Calculated properties

We ran PBEsol on LiCaPb (P-6m2, no. 187) (structure optimized with r2SCAN) and found that its ρ₀λ product along a (constant mean free path approximation) is 33.6 ×10⁻¹⁶ Ω m², its resistivity–mean free path product for transport along c, constant-λ approximation is 38.7 ×10⁻¹⁶ Ω m² and its resistivity-mean free path product ρλ in the constant-λ approximation (from the orientationally averaged conductivity) is 35.1 ×10⁻¹⁶ Ω m².

When Zr5InPb3 (P63/mcm, no. 193) (structure optimized with r2SCAN) is calculated with r2SCAN+SOC, the ρ₀λ product along a (constant mean free path approximation) is 39.4 ×10⁻¹⁶ Ω m², the resistivity–mean free path product for transport along c, constant-λ approximation is 15.7 ×10⁻¹⁶ Ω m² and the resistivity-mean free path product ρλ in the constant-λ approximation (from the orientationally averaged conductivity) is 26.2 ×10⁻¹⁶ Ω m².

We ran LAK on Mg2Ru5B4 (Pbam, no. 55) (geometry optimized at the r²SCAN level, axis convention c < a < b) and found that its ρ₀λ product along a (constant mean free path approximation) is 31.7 ×10⁻¹⁶ Ω m², its b-axis ρ₀λ figure of merit in the constant-mean-free-path approximation is 18.7 ×10⁻¹⁶ Ω m², its resistivity–mean free path product for transport along c, constant-λ approximation is 12.1 ×10⁻¹⁶ Ω m² and its resistivity-mean free path product ρλ in the constant-λ approximation (from the orientationally averaged conductivity) is 17.9 ×10⁻¹⁶ Ω m².

We ran LAK on HfCo2Si2 (I4/mmm) (remark: not checked against measurements) and found that its ρ₀λ product along a (constant mean free path approximation) is 17.5 ×10⁻¹⁶ Ω m², its resistivity–mean free path product for transport along c, constant-λ approximation is 9.00 ×10⁻¹⁶ Ω m² and its (ρ₀λ)_avg, average over transport directions, constant mean free path is 13.3 ×10⁻¹⁶ Ω m².

We ran HSE06 on Ca4Rh3H12 (Im-3m, no. 229) (structure optimized with r2SCAN) and found that its ρ₀ × λ, isotropic constant electron mean free path is 20.9 ×10⁻¹⁶ Ω m².

We ran PBEsol on TiRuP (P-62m, no. 189) (structure optimized with r2SCAN) and found that its ρ₀λ product along a (constant mean free path approximation) is 27.1 ×10⁻¹⁶ Ω m², its resistivity–mean free path product for transport along c, constant-λ approximation is 7.42 ×10⁻¹⁶ Ω m² and its resistivity-mean free path product ρλ in the constant-λ approximation (from the orientationally averaged conductivity) is 14.4 ×10⁻¹⁶ Ω m².

We ran LAK on Mo3S3Br (R-3) (r2SCAN structure) and found that its ρ₀λ product along a (constant mean free path approximation) is 36.3 ×10⁻¹⁶ Ω m², its resistivity–mean free path product for transport along c, constant-λ approximation is 40.1 ×10⁻¹⁶ Ω m² and its resistivity-mean free path product ρλ in the constant-λ approximation (from the orientationally averaged conductivity) is 37.5 ×10⁻¹⁶ Ω m².

When α-ZrSb2 (geometry optimized at the r²SCAN level, axis convention c < a < b) is calculated with LAK, the ρ₀λ product along a (constant mean free path approximation) is 129 ×10⁻¹⁶ Ω m², the b-axis ρ₀λ figure of merit in the constant-mean-free-path approximation is 52.3 ×10⁻¹⁶ Ω m², the resistivity–mean free path product for transport along c, constant-λ approximation is 78.2 ×10⁻¹⁶ Ω m² and the resistivity-mean free path product ρλ in the constant-λ approximation (from the orientationally averaged conductivity) is 75.6 ×10⁻¹⁶ Ω m².

We ran LAK on PdIn (Pm-3m) (r2SCAN structure) and found that its ρ₀ × λ, isotropic constant electron mean free path is 9.11 ×10⁻¹⁶ Ω m².

We ran LAK on KAu4In6 (P-6m2) (r2SCAN structure) and found that its ρ₀λ product along a (constant mean free path approximation) is 21.8 ×10⁻¹⁶ Ω m², its resistivity–mean free path product for transport along c, constant-λ approximation is 13.7 ×10⁻¹⁶ Ω m² and its resistivity-mean free path product ρλ in the constant-λ approximation (from the orientationally averaged conductivity) is 18.2 ×10⁻¹⁶ Ω m².

When GaTa4Se8 (F-43m, no. 216) (structure optimized with r2SCAN) is calculated with LAK, the ρ₀ × λ, isotropic constant electron mean free path is 47.5 ×10⁻¹⁶ Ω m².

We ran r2SCAN on Ba3Al2Sn2 (Immm) (r2SCAN structure, axes a < b < c) and found that its ρ₀λ product along a (constant mean free path approximation) is 30.2 ×10⁻¹⁶ Ω m², its b-axis ρ₀λ figure of merit in the constant-mean-free-path approximation is 45.2 ×10⁻¹⁶ Ω m², its resistivity–mean free path product for transport along c, constant-λ approximation is 407 ×10⁻¹⁶ Ω m² and its resistivity-mean free path product ρλ in the constant-λ approximation (from the orientationally averaged conductivity) is 52.0 ×10⁻¹⁶ Ω m².

When L12 Ni3Sn (Pm-3m) (r2SCAN structure) is calculated with r2SCAN+SOC, the ρ₀ × λ, isotropic constant electron mean free path is 29.7 ×10⁻¹⁶ Ω m².

When La3Ga4Cl (I4/mcm, no. 140) (structure optimized with r2SCAN) is calculated with PBEsol, the ρ₀λ product along a (constant mean free path approximation) is 36.6 ×10⁻¹⁶ Ω m², the resistivity–mean free path product for transport along c, constant-λ approximation is 24.6 ×10⁻¹⁶ Ω m² and the resistivity-mean free path product ρλ in the constant-λ approximation (from the orientationally averaged conductivity) is 31.5 ×10⁻¹⁶ Ω m².

When YCuP2 (P4/nmm, no. 129) (structure optimized with r2SCAN) is calculated with r2SCAN+SOC, the ρ₀λ product along a (constant mean free path approximation) is 13.2 ×10⁻¹⁶ Ω m², the resistivity–mean free path product for transport along c, constant-λ approximation is 303 ×10⁻¹⁶ Ω m² and the resistivity-mean free path product ρλ in the constant-λ approximation (from the orientationally averaged conductivity) is 19.4 ×10⁻¹⁶ Ω m².

We ran HSE06 on CsCl-type CaCd (structure optimized with r2SCAN) and found that its ρ₀ × λ, isotropic constant electron mean free path is 10.4 ×10⁻¹⁶ Ω m².